Simulation summary

* SrCa3Zn2 (space group P4mm): DFT (r2SCAN) interband ε2 at 3 eV 3.0, interband ε2 at 5 eV 3.5
* tetragonal Hf2Pt9Ga (space group P4/mmm): DFT (r2SCAN) DOS at the Fermi level 0.34 per eV per atom
* RbLaNb6Cl18 (space group R3): r2SCAN+rVV10 NN Nb–Cl separation 2.45 Å, NN La–Cl separation 2.77 Å, NN Rb–Cl separation 3.39 Å
* LiCeOTe (space group P4/nmm): r2SCAN shifted to the HSE06 gap ordinary-ray index of refraction at a wavelength of 589 nm 2.29, n (E ∥ c, λ = 589 nm) 2.23
* triclinic C10H12AgN7O3 (space group P-1): r2SCAN+rVV10 electron DOS mass mde 14 m_0, effective density of states in the conduction band at room temperature 1.3e+21 cm⁻³, energy of the next conduction band above the lowest one 0.09 eV, effective mass (holes) 7.3 m_0, valence band DOS mass 9.1 m_0, valence band effective density of states Nv at room temperature 6.8e+20 cm⁻³
* triclinic MnSb2F12 (space group P-1): r2SCAN+U+rVV10 number of 3d electrons per manganese atom in filled states 5.1, centre of gravity of the occupied Mn 3d states with respect to the top of the valence band -1.33 eV, number of 5s electrons per antimony atom in filled states 0.6, centre of gravity of the occupied Sb 5s states with respect to the top of the valence band -8.88 eV, number of 5p electrons per antimony atom in filled states 0.8, centre of gravity of the occupied Sb 5p states with respect to the top of the valence band -5.54 eV
* tetragonal C12H36Cl2P4W (space group I-42m): r2SCAN+rVV10 shifted to the HSE06 gap long-wavelength refractive index 1.77, ε_inf 3.13, real part of the complex refractive index at 589 nm 1.81, double refraction at long wavelengths 0.033, Δn(589 nm) 0.048, direct-transition absorption onset at α = 1 × 10⁴ cm⁻¹ 2.46 eV
* La3In2Ge (space group P-3m1): DFT (r2SCAN) interband ε2 at 0.5 eV 43, interband ε2 at 0.75 eV 45, interband ε2 at 1 eV 39, interband ε2 at 1.25 eV 34, interband ε2 at 1.5 eV 38, interband ε2 at 2 eV 22